- cubic CaRbH3 [Pm-3m, #221]: G0W0 from r2SCAN (with r2SCAN's spin-orbit coupling added) theoretical min. direct gap (G0W0, incl. SOC) 6.21 eV, theoretical G0W0+SOC direct–fundamental gap difference 0.00 eV
- AgScS2 [P63mc]: G0W0 from r2SCAN (with r2SCAN's spin-orbit coupling added) theoretical min. direct gap (G0W0, incl. SOC) 2.71 eV, theoretical G0W0+SOC direct–fundamental gap difference 0.44 eV
- Na2Pb2O3 [C2/c]: G0W0 from r2SCAN (with r2SCAN's spin-orbit coupling added) theoretical min. direct gap (G0W0, incl. SOC) 4.08 eV, theoretical G0W0+SOC direct–fundamental gap difference 0.19 eV
- HgReO4 [P-1]: G0W0 from r2SCAN (with r2SCAN's spin-orbit coupling added) theoretical min. direct gap (G0W0, incl. SOC) 4.32 eV, theoretical G0W0+SOC direct–fundamental gap difference 0.11 eV
- KBiS2 [P21/c]: G0W0 from r2SCAN (with r2SCAN's spin-orbit coupling added) theoretical min. direct gap (G0W0, incl. SOC) 2.16 eV, theoretical G0W0+SOC direct–fundamental gap difference 0.14 eV
- rhombohedral Ba2NH [R-3m, #166]: G0W0 from r2SCAN (with r2SCAN's spin-orbit coupling added) theoretical min. direct gap (G0W0, incl. SOC) 2.33 eV, theoretical G0W0+SOC direct–fundamental gap difference 0.29 eV
- orthorhombic RaTe2O5 [P212121, #19]: G0W0 from r2SCAN (with r2SCAN's spin-orbit coupling added) theoretical min. direct gap (G0W0, incl. SOC) 5.19 eV, theoretical G0W0+SOC direct–fundamental gap difference 0.05 eV
- orthorhombic SbSCl [Pna21, #33]: G0W0 from r2SCAN (with r2SCAN's spin-orbit coupling added) theoretical min. direct gap (G0W0, incl. SOC) 2.80 eV, theoretical G0W0+SOC direct–fundamental gap difference 0.17 eV
- ilmenite-type CaPbO3 [R-3]: G0W0 from r2SCAN (with r2SCAN's spin-orbit coupling added) theoretical min. direct gap (G0W0, incl. SOC) 3.34 eV, theoretical G0W0+SOC direct–fundamental gap difference 0.23 eV
- Mg2P2Se6 [R-3]: G0W0 from r2SCAN (with r2SCAN's spin-orbit coupling added) theoretical min. direct gap (G0W0, incl. SOC) 3.60 eV, theoretical G0W0+SOC direct–fundamental gap difference 0.00 eV
- Hg(IO3)2 [P21]: G0W0 from r2SCAN (with r2SCAN's spin-orbit coupling added) theoretical min. direct gap (G0W0, incl. SOC) 4.54 eV, theoretical G0W0+SOC direct–fundamental gap difference 0.14 eV
- tetragonal NbCs2OBr5 [I4mm, #107]: G0W0 from r2SCAN (with r2SCAN's spin-orbit coupling added) theoretical min. direct gap (G0W0, incl. SOC) 3.57 eV, theoretical G0W0+SOC direct–fundamental gap difference 0.06 eV